Computed values

Formula	Symmetry	System	Method	Remark	Total energy minus that of the P3m1 configuration in which 22% of pairs are unlike [meV atom⁻¹]
trigonal S1 Se2 Te1 W2	P3m1, No. 156	P3m1 ordered phase, 9% dissimilar pairs	rev-vdW-DF2	doubtful: a label or description may not fit the structure that was computed	-4.274
Mo2STe3	P-6m2	P3m1 order with 12% unlike pairs	PET-OMAD-S (machine-learned potential)	doubtful: it includes the strain energy of another functional's geometry	11.37